DFT results

Crystal, Space group, System, Functional, Remark, Result
VMnCoSi, F-43m, "(110) face, 7.9 Å film", r²SCAN, doubtful: it includes the strain energy of another functional's geometry, surface energy 2.5 J/m2
LuCuCoP2, I-4m2, "(100) face, 7.5 Å film", LDA, doubtful: it includes the strain energy of another functional's geometry, surface energy 1.8 J/m2
RuIn3, Pnma, "(100) face, 7.3 Å film", r²SCAN, -, density of states within about 0.2 eV of the Fermi level 0.488 states/eV per atom
YSc3Cu4, P4/mmm, -, GGA-PBEsol, "doubtful: the average over energy may be far from the value at the Fermi level itself, and can even change the other way", density of states within about 0.4 eV of the Fermi level 0.814 states/eV per atom
MAX-phase Zr2InN, -, "Si-for-In substitution, 1 in 8", SG4, doubtful: it includes the strain energy of another functional's geometry, substitution energy 0.0 eV
Hf2ZrRhAu2Al3, Amm2, "Sc-for-Zr substitution, 1 in 4", rMS-RPBEl, doubtful: it includes the strain energy of another functional's geometry, substitution energy 0.0 eV
TaCu2, P6/mmm, "(11-20) face, 8.4 Å film", vdW-DF3-opt1, -, density of states within about 0.2 eV of the Fermi level 0.882 states/eV per atom
Fr2ZnTe2, C2/c, "neutral H interstitial defect, 30-atom cell", r²SCAN, -, net spin moment of the cell 1 μB; largest spin moment on one atom 0.697 μB